{"compound": "Na2AgAsS4", "space_group": "Pmn21", "method": "r2SCAN", "directionally averaged hole effective mass (harmonic mean) [m₀]": 1.196, "median energy of optical transitions [eV]": 6.141, "excess enthalpy over a mechanical mixture of Pmn21 Ag3AsS4 and Pmn21 Na3AsS4 [meV/atom]": 7.341}
{"compound": "MgAl2Se4", "space_group": "P-42m", "system": "S substituting for Se, 1 in 16", "method": "MACE-MPA-0 (machine-learned potential)", "substitution energy E_sub [eV]": -0.25}
{"compound": "Zr5Ge3N", "space_group": "P63/mcm", "system": "C substituting for N, 1 in 4", "method": "optB88-vdW", "average DOS within approximately ±0.4 eV of the Fermi level [states/eV per atom]": 0.481}
{"compound": "HfPt3Pd4", "space_group": "Immm", "system": "(010) surface, 8.0 Å film", "method": "r2SCAN", "average nearest-neighbour interatomic distance [Å]": 2.711, "slab thickness between the outermost nuclei [Å]": 6.083, "min. internuclear distance [Å]": 2.664}
{"compound": "Ag4Al5", "space_group": "I4/mmm", "method": "LDA", "average DOS within approximately ±0.2 eV of the Fermi level [states/eV per atom]": 0.348}
{"compound": "Sr3In3SnGe2H3", "space_group": "R3", "method": "PET-OMAD-S+D3(BJ) (machine-learned potential)", "VRH shear modulus G [GPa]": 29.02, "Young's modulus E in the Hill approximation [GPa]": 71.85, "highest zone-center phonon frequency of the computed cell [1/cm]": 1095, "excess enthalpy over a mechanical mixture of P3m1 SrInGeH and P3m1 SrInSnH [meV/atom]": 2.441, "Poisson's ratio from the Hill-averaged bulk and shear moduli": 0.238, "longitudinal wave speed cL in a polycrystal [km/s]": 3.814}
{"compound": "HgZnC4N4S4", "space_group": "P1", "system": "neutral N vacancy, periodic cell with 28 atoms", "method": "HSE06", "computed largest energy gap near the Fermi level [eV]": 1.413, "computed gap between the highest occupied and lowest unoccupied levels [eV]": 1.328, "total spin moment ms of the cell [μ_B]": 1, "maximum atom-resolved spin moment [μ_B]": 0.299}
{"compound": "CaZn2Al2", "space_group": "I4/mmm", "method": "HSE06", "computed energy band gap [eV]": 0.00}
{"compound": "wurtzite beryllium oxide", "space_group": "P63mc", "method": "DD-r2SCANH", "computed largest energy gap near the Fermi level [eV]": 11.51, "computed gap between the highest occupied and lowest unoccupied levels [eV]": 11.51, "experiment": "band gap 10.6 eV"}
{"compound": "La2RhGe", "space_group": "Amm2", "system": "neutral Rh self-interstitial, periodic cell with 24 atoms", "method": "r2SCAN+SOC", "average DOS within approximately ±0.4 eV of the Fermi level [states/eV per atom]": 0.687}
{"compound": "PtAgBi2O6", "space_group": "R3", "system": "neutral Ag on the Bi site (site 2 of 2), pure-element reservoirs, 30-atom supercell", "method": "PBEsol", "formation energy E_f [eV]": 2.98}
{"compound": "La2ScZn3Ga4", "space_group": "C222", "system": "substitutional Ag impurity at the Zn site (4-fold site), site fraction 1/9", "method": "PBEsol", "substitution energy E_sub [eV]": 0.10}
{"compound": "Ag2SiS3", "space_group": "Cmc21", "method": "r2SCAN", "enthalpy of formation [eV atom⁻¹]": -0.48}
{"compound": "MgPt6Sn", "space_group": "P4/mmm", "system": "neutral Sn vacancy, periodic cell with 32 atoms", "method": "r2SCAN", "average DOS within approximately ±0.4 eV of the Fermi level [states/eV per atom]": 0.693}
{"compound": "MgRh6Si4", "space_group": "P-6m2", "system": "substitutional Sb impurity at the Si site (9-fold site), site fraction 1/12", "method": "r2SCAN+SOC", "average DOS within approximately ±0.4 eV of the Fermi level [states/eV per atom]": 0.357}
{"compound": "Sc4HfAl2(10-11) surface", "space_group": "R-3m", "system": "film thickness 8.2 Å", "method": "HSE06", "remark": "doubtful: it includes the strain energy of another functional's geometry", "surface energy [J/m2]": 1.53}
{"compound": "WAl5", "space_group": "P6322", "method": "MS2", "average DOS within approximately ±0.4 eV of the Fermi level [states/eV per atom]": 0.191}
{"compound": "Rb2VCl5Br", "space_group": "I4mm", "method": "r2SCAN+D3(BJ)", "remark": "doubtful: the run may have ended in a false, metastable or unconverged electronic or spin state", "average DOS within approximately ±0.4 eV of the Fermi level [states/eV per atom]": 0.327, "maximum atom-resolved spin moment [μ_B]": 1.061}
{"compound": "Ca5MnSe6", "space_group": "C2/m", "system": "neutral Mn interstitial, 36-atom cell, from the pure elements", "method": "HSE06", "remark": "doubtful: it includes the strain energy of another functional's geometry", "formation energy E_f [eV]": 2.73}
{"compound": "AgCu2SnSe4", "space_group": "I-42m", "method": "r2SCAN", "cell parameter a [Å]": 5.793, "lattice parameter c [Å]": 11.39}
{"compound": "indium monosulfide (InS)", "space_group": "R-3m", "system": "freestanding sheet, layer count 4", "method": "r2SCAN+D3(BJ)", "ionization potential [eV]": 6.13}
{"compound": "LiScTi2O6", "space_group": "R3", "system": "Bi substituting for Ti (6-fold site), 1 in 8", "method": "r2SCAN", "total spin moment ms of the cell [μ_B]": 1, "maximum atom-resolved spin moment [μ_B]": 0.150}
{"compound": "barium azide (BaN6)", "space_group": "P21/m", "method": "LDA", "computed largest energy gap near the Fermi level [eV]": 3.810, "computed gap between the highest occupied and lowest unoccupied levels [eV]": 3.810}
{"compound": "CdHgSSe(100) surface", "space_group": "Pmn21", "system": "film thickness 10.6 Å", "method": "TPSS", "computed smallest valence-to-conduction band gap at the same k-point [eV]": 1.173}
{"compound": "AgRhSnS4", "space_group": "Imma", "method": "HSE06", "computed largest energy gap near the Fermi level [eV]": 1.648, "computed gap between the highest occupied and lowest unoccupied levels [eV]": 1.648}
{"compound": "InGaPAs", "space_group": "P2221", "method": "optB88-vdW", "computed largest energy gap near the Fermi level [eV]": 0.222, "computed gap between the highest occupied and lowest unoccupied levels [eV]": 0.222}
{"compound": "WRuB4(11-20) surface", "space_group": "P-6m2", "system": "film thickness 5.8 Å", "method": "PBEsol", "surface energy [J/m2]": 3.41}
{"compound": "SnGeC5Si", "space_group": "I-4", "method": "PBEsol", "strong-absorption edge at α = 10 × 10⁴ cm⁻¹ [eV]": 3.138, "reflectance at 589 nm [%]": 28.74, "refractive index at a wavelength of 589 nm": 3.304, "extinction coefficient at 589 nm": 0.152, "refractive index at a wavelength of 193 nm": 3.119, "extinction coefficient at 193 nm": 2.552}
{"compound": "BaGaBO3F2", "space_group": "P63/m", "system": "Sr substituting for Ba, 1 in 6", "method": "HSE06", "computed largest energy gap near the Fermi level [eV]": 7.189, "computed gap between the highest occupied and lowest unoccupied levels [eV]": 7.189}
{"compound": "CrRh2", "space_group": "P63/mmc", "method": "r2SCAN", "enthalpy of formation [eV atom⁻¹]": -0.02}
{"compound": "Ta4CrFe3", "space_group": "P4/mmm", "system": "neutral Ta vacancy (next to 8 Fe), periodic cell with 32 atoms", "method": "PBEsol", "average DOS within approximately ±0.4 eV of the Fermi level [states/eV per atom]": 0.803, "spin polarization ratio near the Fermi energy [%]": 19.34, "total spin moment ms of the cell [μ_B]": 2.579, "maximum atom-resolved spin moment [μ_B]": 0.668}
{"compound": "tr6-calcium disilicide", "system": "neutral Ca vacancy, periodic cell with 24 atoms", "method": "r2SCAN", "remark": "doubtful", "average DOS within approximately ±0.4 eV of the Fermi level [states/eV per atom]": 0.170}